According to DFT (r2SCAN), Ho2Mo2C3 (space group C2/m) has a D_calc of 9.03 g/cm3, a formation energy ΔEcp relative to the most competing phases of 29 meV/atom and a density of states at the Fermi energy of 0.36 per eV per atom.

At the DFT (PBEsol) level, cubic V2TcRu (space group Fm-3m) shows a D_calc of 9.45 g/cm3 and a density of states at the Fermi energy of 1.07 per eV per atom.

At the DFT (r2SCAN) level, D022 TaAl3 shows a D_calc of 6.95 g/cm3, a formation energy ΔEcp relative to the most competing phases of -119 meV/atom, a cohesive energy of 5.05 eV per atom and a density of states at the Fermi energy of 0.16 per eV per atom. When it is measured, the density is 7.02 g/cm³ (298 K) and the cohesive energy is 4.79 eV per atom (DO22, derived from heat of formation).

According to DFT (r2SCAN), ScSiB3O8 (space group P21/c) has a D_calc of 3.35 g/cm3, a formation energy ΔEcp relative to the most competing phases of 45 meV/atom and a cohesive energy of 6.74 eV per atom.

At the r²SCAN+rVV10 level, NaTl2ScF6 (space group Fm-3m) shows a D_calc of 6.37 g/cm3, a formation energy ΔEcp relative to the most competing phases of -42 meV/atom and a cohesive energy of 4.68 eV per atom.

According to DFT (r2SCAN), tetragonal Li2BeZnP2 (space group P4/nmm) has a D_calc of 2.86 g/cm3, a formation energy ΔEcp relative to the most competing phases of 71 meV/atom and a cohesive energy of 3.12 eV per atom.

According to r²SCAN+rVV10, tetragonal ScCuAs2 (space group P4/nmm) has a D_calc of 6.43 g/cm3, a formation energy ΔEcp relative to the most competing phases of -4 meV/atom, a cohesive energy of 4.43 eV per atom and a density of states at the Fermi energy of 0.20 per eV per atom.

At the HSE06+D3 level, LiGeAs (space group R3m) shows a D_calc of 4.60 g/cm3.

According to r²SCAN+rVV10, tetragonal Na4InBr5 (space group I4/mmm) has a D_calc of 3.57 g/cm3, a formation energy ΔEcp relative to the most competing phases of 48 meV/atom and a cohesive energy of 3.00 eV per atom.

According to DFT (r2SCAN), tetragonal LaCo4B4 (space group P42/n) has a D_calc of 7.34 g/cm3, a formation energy ΔEcp relative to the most competing phases of 25 meV/atom, a cohesive energy of 5.62 eV per atom and a density of states at the Fermi energy of 0.38 per eV per atom.

At the DFT (PBEsol) level, rhombohedral LiCoTaSe4 (space group R3m) shows a D_calc of 7.40 g/cm3 and a density of states at the Fermi energy of 0.55 per eV per atom.

According to DFT (r2SCAN), tetragonal Ta3O7 (space group I-4m2) has a D_calc of 7.99 g/cm3, a cohesive energy of 7.35 eV per atom and a density of states at the Fermi energy of 0.272 per eV per atom.

At the r²SCAN+D4 level, trigonal W2Mo3Se2S8 (space group P3m1) shows a D_calc of 6.34 g/cm3 and a formation energy ΔEcp relative to the most competing phases of 22 meV/atom.

At the r²SCAN+rVV10 level, monoclinic InGa3Se4 (space group Pm) shows a D_calc of 5.16 g/cm3, a formation energy ΔEcp relative to the most competing phases of 13 meV/atom and a cohesive energy of 3.48 eV per atom.

At the r²SCAN+rVV10 level, CLYC (Cs2LiYCl6) shows a D_calc of 3.41 g/cm3, a formation energy ΔEcp relative to the most competing phases of -28 meV/atom and a cohesive energy of 4.08 eV per atom. As measured, Cs2LiYCl6 (Fm-3m) has a density of 3.31 g/cm³.

According to r²SCAN+rVV10, triclinic CsAsCl6 (space group P1) has a D_calc of 2.98 g/cm3, a formation energy ΔEcp relative to the most competing phases of 59 meV/atom and a cohesive energy of 2.57 eV per atom.

According to DFT (r2SCAN), monoclinic PbGeCl2F2 (space group Cm) has a D_calc of 5.25 g/cm3, a formation energy ΔEcp relative to the most competing phases of 19 meV/atom and a cohesive energy of 3.63 eV per atom.

At the DFT (PBEsol) level, rhombohedral NiCu4Al2 (space group R-3m) shows a D_calc of 7.35 g/cm3 and a density of states at the Fermi energy of 0.34 per eV per atom.

According to DFT (r2SCAN), orthorhombic ScAlGe (space group Cmcm) has a D_calc of 4.48 g/cm3, a formation energy ΔEcp relative to the most competing phases of -25 meV/atom, a cohesive energy of 4.47 eV per atom and a density of states at the Fermi energy of 0.31 per eV per atom.

At the DFT (PBEsol) level, YSnF (space group P4/nmm) shows a D_calc of 5.87 g/cm3 and a density of states at the Fermi energy of 0.70 per eV per atom.

At the DFT (r2SCAN) level, NaAlS2 (space group I4/mcm) shows a D_calc of 2.37 g/cm3, a formation energy ΔEcp relative to the most competing phases of 44 meV/atom and a cohesive energy of 4.02 eV per atom.

According to DFT (r2SCAN), trigonal Na2ThP2 (space group P-3m1) has a D_calc of 4.59 g/cm3, a formation energy ΔEcp relative to the most competing phases of -38 meV/atom and a cohesive energy of 4.02 eV per atom.

According to DFT (r2SCAN), ordered chalcopyrite ZnSnP2 has a D_calc of 4.52 g/cm3, a formation energy ΔEcp relative to the most competing phases of -26 meV/atom and a cohesive energy of 3.15 eV per atom. Experiment gives it a density of 4.527 g/cm³ (chalcopyrite, X-ray).

At the DFT (r2SCAN) level, tetragonal TlInTe2 (space group I4/mcm) shows a D_calc of 6.99 g/cm3, a formation energy ΔEcp relative to the most competing phases of -75 meV/atom and a cohesive energy of 2.75 eV per atom.

At the DFT (r2SCAN) level, orthorhombic YNiGa (space group Pnma) shows a D_calc of 6.75 g/cm3, a formation energy ΔEcp relative to the most competing phases of -30 meV/atom, a cohesive energy of 4.53 eV per atom and a density of states at the Fermi energy of 0.60 per eV per atom.

At the DFT (r2SCAN) level, Sr2SbBr (space group R-3m) shows a D_calc of 4.23 g/cm3 and a formation energy ΔEcp relative to the most competing phases of 31 meV/atom.

According to r²SCAN+rVV10, YAlCO (space group R-3m) has a D_calc of 4.50 g/cm3 and a cohesive energy of 6.54 eV per atom.

According to rVV10, kawazulite (Bi2Te2Se) has a D_calc of 7.25 g/cm3. As measured, Bi2Te2Se (R-3m) has a density of 7.5 g/cm³ (kawazulite).

At the optB86b-vdW level, monoclinic TeSe2 (space group C2) shows a D_calc of 5.77 g/cm3 and a formation energy ΔEcp relative to the most competing phases of -9 meV/atom.

At the DFT (r2SCAN) level, rhombohedral HfZr2N3 (space group R-3m) shows a D_calc of 9.34 g/cm3, a formation energy ΔEcp relative to the most competing phases of 32 meV/atom, a cohesive energy of 7.28 eV per atom and a density of states at the Fermi energy of 0.37 per eV per atom.

According to r²SCAN+U, Na2LiCoF6 (space group R-3) (no spin) has a D_calc of 3.56 g/cm3.

At the r²SCAN+rVV10 level, rhombohedral Cs2K2BeP2 (space group R-3m) shows a D_calc of 2.76 g/cm3 and a cohesive energy of 2.55 eV per atom.